First-principles data

| Compound | Space group | Case | Method | Remark | Result |
|---|---|---|---|---|---|
| calcium nickel nitride | P4₂/mmc, #131 | - | PBEsol+DMFT | - | largest paramagnetic-state d-shell local moment at long times 0.188 μ_B; instantaneous d-shell moment (maximum over sites) 1.031 μ_B |
| ScCoPdAl | F4̄3m, #216 | - | PBEsol+DMFT | - | largest paramagnetic-state d-shell local moment at long times 0.500 μ_B; instantaneous d-shell moment (maximum over sites) 1.466 μ_B; quasiparticle mass enhancement 1.599 |
| MnFeGe | Pmmn, #59 | - | PBEsol+DMFT | - | largest paramagnetic-state d-shell local moment at long times 3.024 μ_B; instantaneous d-shell moment (maximum over sites) 3.298 μ_B |
| CoPd₂Ge₈ | P1̄, #2 | - | PBEsol+DMFT | - | largest paramagnetic-state d-shell local moment at long times 0.060 μ_B; instantaneous d-shell moment (maximum over sites) 1.320 μ_B; quasiparticle mass enhancement 1.055 |
| (112̄0) RhCoPt₂ surface | R3̄m, #166 | 5.4 Å thick film | PBEsol+DMFT | - | largest paramagnetic-state d-shell local moment at long times 1.628 μ_B; instantaneous d-shell moment (maximum over sites) 1.928 μ_B; quasiparticle mass enhancement 2.900 |
| Ti₅MnIr₆ | Immm, #71 | platinum substituting for iridium (PtIr) (13-fold site), 1 out of 12 | PBEsol+DMFT | - | largest paramagnetic-state d-shell local moment at long times 3.225 μ_B; instantaneous d-shell moment (maximum over sites) 3.473 μ_B |
| melilite-type Ba₂CuGe₂O₇ | - | nitrogen substituting for oxygen (NO) (next to 2 Ge), 1 out of 28 | PBEsol+DMFT | doubtful: the run may have ended in a false, metastable or unconverged electronic or spin state | largest paramagnetic-state d-shell local moment at long times 0.951 μ_B; instantaneous d-shell moment (maximum over sites) 0.983 μ_B |
| Ta4NbMo2C7 | Cm | - | PBEsol+DMFT | - | largest paramagnetic-state d-shell local moment at long times 0.133 μ_B; instantaneous d-shell moment (maximum over sites) 1.738 μ_B |
| Mo₂CrPtN | P4/mmm, #123 | neutral platinum vacancy defect (VPt), 30-atom supercell | PBEsol+DMFT | - | largest paramagnetic-state d-shell local moment at long times 2.241 μ_B; instantaneous d-shell moment (maximum over sites) 2.856 μ_B |
| α-vanadium pentoxide | - | tellurium substituting for vanadium (Te_V), 1 out of 8 | PBEsol+DMFT | doubtful: differences from other cells or methods may come from unequal k-meshes, smearings or other settings | largest paramagnetic-state d-shell local moment at long times 0.734 μ_B; instantaneous d-shell moment (maximum over sites) 1.607 μ_B |
| CoPtNi2 | P4/mmm | neutral Ni-on-Pt antisite, 32-atom cell | PBEsol+DMFT | - | largest paramagnetic-state d-shell local moment at long times 1.555 μ_B; instantaneous d-shell moment (maximum over sites) 1.873 μ_B |
| RuCoCu₂ | P4/mmm, #123 | - | PBEsol+DMFT | - | largest paramagnetic-state d-shell local moment at long times 1.153 μ_B; instantaneous d-shell moment (maximum over sites) 1.661 μ_B; quasiparticle mass enhancement 2.732 |
| CoNiAl6 | R3m | - | PBEsol+DMFT | - | largest paramagnetic-state d-shell local moment at long times 0.661 μ_B; instantaneous d-shell moment (maximum over sites) 1.523 μ_B |
| potassium pentafluoromanganate(III) | P4/mmm, #123 | - | PBEsol+DMFT | not the ground state | largest paramagnetic-state d-shell local moment at long times 3.910 μ_B; instantaneous d-shell moment (maximum over sites) 3.962 μ_B |
| orthorhombic lanthanum tantalate | - | niobium substituting for lanthanum (NbLa), 1 out of 4 | PBEsol+DMFT | - | largest paramagnetic-state d-shell local moment at long times 1.658 μ_B; instantaneous d-shell moment (maximum over sites) 2.017 μ_B |
| TaRuFeAl | F4̄3m, #216 | - | PBEsol+DMFT | - | largest paramagnetic-state d-shell local moment at long times 0.094 μ_B; instantaneous d-shell moment (maximum over sites) 1.643 μ_B |
| TiGa₆AlAs₈ | P1, #1 | far configuration | PBEsol+DMFT | - | largest paramagnetic-state d-shell local moment at long times 0.258 μ_B; instantaneous d-shell moment (maximum over sites) 1.520 μ_B |
| Ba3RuCu2O9 | P-3m1 | - | PBEsol+DMFT | - | largest paramagnetic-state d-shell local moment at long times 1.304 μ_B; instantaneous d-shell moment (maximum over sites) 2.027 μ_B |
| Hf₄VN₄ | I4/m, #87 | - | PBEsol+DMFT | - | largest paramagnetic-state d-shell local moment at long times 0.730 μ_B; instantaneous d-shell moment (maximum over sites) 1.952 μ_B; quasiparticle mass enhancement 1.516 |
| Tl₂MnGeCl₆ | R3̄, #148 | - | PBEsol+DMFT | not the ground state | largest paramagnetic-state d-shell local moment at long times 4.836 μ_B; instantaneous d-shell moment (maximum over sites) 4.853 μ_B |
| ZrTaCo₄ | F4̄3m, #216 | - | PBEsol+DMFT | - | largest paramagnetic-state d-shell local moment at long times 0.275 μ_B; instantaneous d-shell moment (maximum over sites) 1.499 μ_B |
| epsilon-iron | - | - | PBEsol+DMFT | - | largest paramagnetic-state d-shell local moment at long times 0.307 μ_B; instantaneous d-shell moment (maximum over sites) 1.848 μ_B |
| FeRhPdZn | F-43m | (110) surface, 4.2 Å film | PBEsol+DMFT | - | largest paramagnetic-state d-shell local moment at long times 2.970 μ_B; instantaneous d-shell moment (maximum over sites) 3.077 μ_B |
| (110) HfFeRhAl surface | F4̄3m, #216 | 6.5 Å thick film | PBEsol+DMFT | - | largest paramagnetic-state d-shell local moment at long times 1.208 μ_B; instantaneous d-shell moment (maximum over sites) 2.045 μ_B; quasiparticle mass enhancement 1.895 |